First-principles data

HSE06+D3(BJ) predicts that Sn substituting for Se in beta-InSe in P63/mmc (1 in 16) has a calculated gap between the highest occupied and lowest unoccupied levels of 0.000 eV. DD-r2SCANH gives a Hf_Te center in beta-tellurium trioxide (1 in 8) a calculated gap between the highest occupied and lowest unoccupied levels of 0.000 eV, a net spin magnetic moment per cell of 2 μ_B and a maximum local spin moment of 0.201 μ_B. HISS predicts that Au substituting for Si in Ba3SiO5 in I4/mcm (1 in 4) has a calculated gap between the highest occupied and lowest unoccupied levels of 2.103 eV, a net spin magnetic moment per cell of 1 μ_B and a maximum local spin moment of 0.876 μ_B. r²SCAN gives a Sb_Po center (site 1 of 3) in Tl₂Po in P3 (16.7% Sb) a calculated gap between the highest occupied and lowest unoccupied levels of 0.000 eV. GW (G0W0@r2SCAN) predicts that a V_Se⁰ center (site 3 of 6) in W₂Se₃Te in P3m1 (36-atom cell) has a calculated gap between the highest occupied and lowest unoccupied levels of 0.400 eV. BLYP gives In substituting for Nb in NbTe4 in C2/c (1 in 6) a calculated gap between the highest occupied and lowest unoccupied levels of 0.000 eV. HSE predicts that a Teᵢ⁰ center in Pd₂Te₃Se in P2₁ (24-atom cell) has a calculated gap between the highest occupied and lowest unoccupied levels of 0.000 eV. HSE predicts that a Mg_Cu⁰ center in haydeeite (MgH₆Cu₃O₆Cl₂) (36-atom cell) has a calculated gap between the highest occupied and lowest unoccupied levels of 3.699 eV, a net spin magnetic moment per cell of 5 μ_B and a maximum local spin moment of 0.770 μ_B. DFT-LDA predicts that a Hᵢ⁰ center in phosphonium bromide in P4/nmm (48-atom cell) has a calculated gap between the highest occupied and lowest unoccupied levels of 1.106 eV. GW (G0W0@r2SCAN) gives an O_F center (site 3 of 5) in HPb₂PF₁₀ in P1̄ (5% O) a calculated gap between the highest occupied and lowest unoccupied levels of 4.476 eV. HSE06+D3(BJ) gives a V_Hf⁰ center (12-fold site) in ZrHfS₃Te in P2/m (24-atom cell) a calculated gap between the highest occupied and lowest unoccupied levels of 0.000 eV. HSE gives a Bi_Sn⁰ center in BiSnCu in F4̄3m (24-atom cell) a calculated gap between the highest occupied and lowest unoccupied levels of 0.000 eV.